First-principles data

HSE12 run on GaS (P6_3/mmc), starting from the wurtzite structure finished: calculated bandgap = 0.0 eV; vs measured: GaS (β): band gap = 2.5 eV (indirect)
LDA run on BaLiSi (P6_3/mmc), cell parameters taken from BaZnSi finished: average DOS within approximately ±0.2 eV of the Fermi level = 0.932 states/eV per atom
PET-OMat-S (machine-learned potential) run on Ta2Al3 (Cmcm), pressure: 10 GPa finished: V/N = 16 Å3/atom
PBEsol run on CrAs (I4_1md) (remark: doubtful: two programs disagree under PBEsol) finished: imaginary part of the refractive index at 589 nm = 2.383
MS2 run on Ca3WO6 (P21/c), +1.2% uniaxial strain along [100] (remark: doubtful) finished: hole effective mass (harmonic mean over directions) = 4.182 m_0
PBEsol+DMFT run on MnHfSb2 (P-3m1) finished: highest long-lived on-site d-electron moment in the paramagnetic (PM) phase = 3.651 Bohr magnetons, largest instantaneous d-electron local moment = 3.777 Bohr magnetons
r2SCAN+rVV10 run on Sr6Al2O (Fm-3m) finished: formation energy per atom = -0.7 eV atom⁻¹
PBEsol run on TaRh2B4 (Immm) finished: minimum optical phonon frequency ω_min at the Γ point (imaginary modes negative) = 116.4 cm⁻¹
PBEsol run on BaFeIrO6 (P312), pressure: 1.5 GPa finished: net spin moment = 0.1 μB/atom
PBEsol+DMFT run on MnAuNiAl (Pmmm) (remark: not the ground state) finished: calculated bandgap = 0.0 eV
TM run on Sr2CdPBi (P4/mmm) finished: calculated bandgap = 0.0 eV
vdW-DF2 run on Sc5Ir4Ga (P4/mmm) finished: formation energy per atom = -1.0 eV atom⁻¹
vdW-DF-C09 run on ordered Sn0.25Ge0.75Se0.75Te0.25 (Amm2) (remark: doubtful) finished: hole effective mass (harmonic mean over directions) = 0.116 m_0
r2SCAN+rVV10 run on Ba2Mo2NO5 (P4/mmm) finished: formation energy per atom = -2.5 eV atom⁻¹
HSE12s+SOC run on PtPd2Au (P4/mmm), +3% biaxial (001) strain at constant perpendicular cell length finished: average DOS within approximately ±0.2 eV of the Fermi level = 0.894 states/eV per atom, average Fermi velocity = 3.560 10⁵ m/s, strain energy = 30.38 meV/atom, mean in-plane stress (negative in compression) = 9.505 GPa
GAM run on TaW7 (C2/m) finished: average DOS within approximately ±0.2 eV of the Fermi level = 0.296 states/eV per atom, relative energy vs. the Immm polymorph = -1.54 meV/atom
M11-L run on Mg3HgS4 (Pmm2) finished: me* = 0.26 m_0
GFN1-xTB (tight binding) run on ordered TiSe0.75S0.25 (C2) (remark: without LO-TO splitting) finished: maximum zone-center phonon frequency (no LO-TO splitting) = 268 cm⁻¹
GW (G₀W₀@PBE) run on ordered SrTe0.75S0.25 (Pm-3m), +2% [001] uniaxial strain finished: calculated bandgap = 2.9 eV
PBEsol run on LiTcO4 (Cmcm) finished: refractive index n (λ = 193 nm) = 1.815, imaginary part of the refractive index at 193 nm = 1.582, static refractive index n(0) averaged over directions = 1.794
r2SCAN run on EuHg (Pm-3m) finished: average DOS within approximately ±0.4 eV of the Fermi level = 2.297 states/eV per atom, spin polarization near the Fermi level = 72.35 %, VRH shear modulus G = 20.91 GPa, polycrystalline Young's modulus (Hill) = 53.52 GPa, largest local spin magnetic moment μ_spin = 6.948 Bohr magnetons, VRH Poisson's ratio = 0.279
PBEsol run on Ti5TaSb2 (P-4m2) finished: V/N = 17 Å3/atom
r2SCAN+D3(BJ) run on Al2NP (R3m), biaxial ε∥ = -0.8%, (10-10) plane finished: calculated bandgap = 0.0 eV
SCAN run on CaTi2O5 (P-1) finished: optical absorption threshold at 10 per micron = 3.598 eV, R(589 nm) = 16.39 %, refractive index n (λ = 589 nm) = 2.360, imaginary part of the refractive index at 589 nm = 0.000, refractive index n (λ = 193 nm) = 2.108, imaginary part of the refractive index at 193 nm = 1.254
MACE-MPA-0 (machine-learned potential) run on PbSrCrSnO6 (F-43m) (remark: without LO-TO splitting) finished: maximum zone-center phonon frequency (no LO-TO splitting) = 709 cm⁻¹
PET-OMAD-S (machine-learned potential) run on LaYNi2Ge4 (Amm2), -0.75% biaxial strain in the (001) plane finished: V/N = 18 Å3/atom
r2SCAN run on Ir3PtAl4 (P2/m) finished: V/N = 14 Å3/atom
r2SCAN run on LiMgFeO3 (Imm2), +1.5% strain along [001], no Poisson relaxation (remark: doubtful) finished: hole effective mass (harmonic mean over directions) = 1.503 m_0
LDA run on TbSF (P4/nmm) finished: net spin moment = 2.0 μB/atom
optPBE-vdW run on Ca3SnF2 (Cmcm), pressure: 1 GPa finished: median optical transition energy = 2.205 eV
OFR2 run on rock-salt SnTe (Fm-3m), -1.6% uniaxial strain along [001] finished: strain energy = 3.172 meV/atom, axial stress under uniaxial loading (tensile positive) = -2.229 GPa
HSE06 run on Pb3O4 (Pbam), pressure: 6 GPa finished: lattice constant a = 6.644 Å, b-axis length = 9.660 Å, c = 3.375 Å, crystallographic density Dx = 10.51 g/cm^3, average distance from each atom to its closest neighbor = 2.199 Å, shortest center-to-vertex distance in the Pb coordination polyhedron = 2.123 Å; vs measured: Pb3O4 (minium, P42/mbc) at ambient pressure: density = 9.1 g/cm³ (given as specific gravity)